Computed values

| formula | symmetry | functional | bulk modulus K [GPa] |
|---|---|---|---|
| WO2 | P63/mmc | rev-vdW-DF2 | 130 |